Calculated properties

Compound; Symmetry; Method; Calculated VBM–CBM gap [eV]
ZrPbSi3Ge5; P1; DFT-PBEsol; 0.00